[hybrid DFT (HSE06)] cubic In3GaO6 (Ia-3, no. 206): calculated band-gap energy = 2.79 eV
[r2SCAN+rVV10] AgCd2GaS4 (I-42m): bulk elastic modulus = 67 GPa
[DFT (r2SCAN)] Zn2BeO3 (Imm2): net magnetic moment μ = 0.00 μ_B/atom
[RPBE] monoclinic Sc6GeS5 (C2/m, no. 12): RPBE adsorption energy of N = 0.11 eV
[DFT (r2SCAN)] CrN2 (P63/mmc), interstitial Mg (remark: may include the filling of a band, with the framework broken): Mg binding energy (one added atom) = -6.37 eV
[RPBE] cubic TiAl3, compare: structure: V0 (RPBE) = 16.11 Å³ per atom, RPBE enthalpy of formation ΔHf at 0 K = -0.360 eV/atom; vs lab value: TiAl3 (I4/mmm): formation enthalpy = -34 kcal/mol
[DFT (r2SCAN)] rhombohedral Hf8C4N (R-3m, no. 166), He_i: He binding energy (one added atom) = -2.49 eV, volume occupied by a single inserted He atom = 5.1 Å^3, change in total magnetization of the cell upon insertion of one He atom = 0.00 μ_B
[DFT (r2SCAN)] monoclinic Cu2CdIn2Se5 (Cm, no. 8): modulus of rigidity (G) = 21 GPa, Young's modulus = 56 GPa
[r2SCAN+rVV10] tetragonal Zr2CuSb3 (P-4m2, no. 115): net magnetic moment μ = 0.00 μ_B/atom
[DFT (PBEsol)] orthorhombic TmCoGe (Pnma, no. 62), (101) facet, nonmagnetic calculation: electron work function = 3.15 eV
[DFT (r2SCAN)] orthorhombic Hf3GaC (Cmcm, no. 63): bulk elastic modulus = 157 GPa
[DFT (r2SCAN)] Cu5Ge2Se7 (C2): mass density = 5.67 g/cm³, energy relative to competing phases = -2 meV/atom, cohesive energy per atom = 3.52 eV/atom, D(EF) = 0.36 per eV per atom
[r2SCAN+rVV10, against HSE06's band edges] cubic Cd4Te3Se (P-43m, no. 215), Ge_Te: defect donor level below the conduction band edge = 1.26 eV, defect acceptor level above the valence band edge = 0.67 eV, deepest defect level measured from the nearest band edge = 0.67 eV
[DFT (r2SCAN)] cubic SnSi23 (Pm-3n, no. 223), (111) facet: ΔE_ads of undissociated CH4 at the r²SCAN level = -0.07 eV
[DFT (r2SCAN)] tetragonal Ba2Fe2OS2F2 (I4/mmm, no. 139): μ0M = 0.00 T, E(lowest non-FM order) − E(FM) = -55 meV per magnetic atom
[r2SCANh] triclinic Y17Bi6SbO36 (P1, no. 1): net magnetic moment μ = 0.00 μ_B/atom